transition-state theory on r2SCAN+rVV10 run on H-terminated Si(001)-(2×1) with rebonded SB steps, reaction H* + H* → H2(g) (recombinative desorption) at the two atoms of the upper terrace's last dimer (Si-H and Si-H), lateral cell area of 4.73 nm² (remark: this method missed its lab check on barriers; a bare dimer is flat rather than buckled in some state) finished: log10 of the rate constant in s⁻¹ at 400 °C = -5.6, log10 of the rate constant in s⁻¹ at 600 °C = -1.2, log10 of the rate constant in s⁻¹ at 800 °C = 1.6, log10 of the rate constant in s⁻¹ at 1000 °C = 3.5
transition-state theory on ωB97M-V//r2SCAN+rVV10 run on otherwise H-covered Ge/Si(001)-(2×1) with 1 ML Ge, reaction SiH2* → Si* + H2(g) (elimination from an adsorbed fragment; the group's H leaves with one of its own H atoms) bridging the two atoms of one dimer (Ge and Ge), lateral cell area of 2.36 nm² (remark: not checked against measurements; a higher saddle may lie on the way) finished: log10 of the rate constant in s⁻¹ at 400 °C = -0.4, log10 of the rate constant in s⁻¹ at 600 °C = 2.6, log10 of the rate constant in s⁻¹ at 800 °C = 4.5, log10 of the rate constant in s⁻¹ at 1000 °C = 5.9
transition-state theory on ωB97M-V//r2SCAN+rVV10 run on hydroxylated α-cristobalite SiO2(101) with 4.9 single silanols per nm², reaction O-GaMe2* → O-Ga(CH2)* + CH4 (hydrogen transfer between ligands; following O-H* + GaMe3 → O-GaMe2* + CH4; the grafted Ga is bonded to one O and one OH of the surface), lateral cell area of 1.63 nm² (remark: not checked against measurements; a lower path may exist) finished: log10 of the rate constant in s⁻¹ at 100 °C = -38.5, log10 of the rate constant in s⁻¹ at 200 °C = -27.5, log10 of the rate constant in s⁻¹ at 300 °C = -20.3, log10 of the rate constant in s⁻¹ at 400 °C = -15.3
transition-state theory on HSE06-D3(BJ)//r2SCAN+rVV10 run on amorphous Si2N2O surface with 1.7 NH2/nm², 3.4 OH/nm² and 3.4 NH/nm², etch step (*NH)2(*O)Si(OH) + HF(g) + H2O(g) → (*NH)(*O)SiF(OH) + *NH2 + H2O(g) (HF breaking the Si-N back bond, with H2O as the proton's relay), central Si with r(Si–O) = 1.62, 1.66 Å and r(Si–N) = 1.70, 1.73 Å before reaction, scissile bond 1.73 Å, A_cell = 1.18 nm² (remark: r2SCAN+rVV10 missed its lab check on barriers; its edge-sharing tetrahedra may be unusually reactive; one patch of a glass that a learned potential made; one site of one small amorphous model; the surface is metastable, as it has a lower form) finished: log base 10 of the per-second reaction rate constant of the adsorbed species at 25 °C = -7.6, log base 10 of the per-second reaction rate constant of the adsorbed species at 250 °C = 0.4, log base 10 of the per-second reaction rate constant of the adsorbed species at 600 °C = 4.5
transition-state theory on RPBE//r2SCAN+rVV10 run on 4H-polytype SiC, (000-1) surface with bilayer steps, remaining dangling bonds terminated by H, reaction CH3* → CH2* + H* (decomposition of an adsorbed fragment; the group's H moves to a surface Si atom that is two bonds from its site) at two neighbouring atoms of a step's edge (Si-CH3 and bare Si), lateral cell area of 2.62 nm² (remark: r2SCAN+rVV10 missed its lab check on barriers) finished: log10 of the rate constant in s⁻¹ at 1100 °C = 8.3, log10 of the rate constant in s⁻¹ at 1350 °C = 9.0, log10 of the rate constant in s⁻¹ at 1600 °C = 9.6
transition-state theory on HSE06-D3(BJ)//r2SCAN+rVV10 run on clean β-Si3N4(0001), etch step *NH2 + *NH → *N + NH3(g) (NH3 forming from NH2 and a neighbouring NH; once the site has reacted with 3 HF), A = 1.50 nm² per surface cell (remark: not checked against measurements; the initial surface may have a lower form; the products lie above the transition state; the surface is metastable, as it has a lower form) finished: log10 of the rate constant for crossing the barrier (in s⁻¹) at 25 °C = -1.4, log10 of the rate constant for crossing the barrier (in s⁻¹) at 250 °C = 4.9, log10 of the rate constant for crossing the barrier (in s⁻¹) at 600 °C = 8.4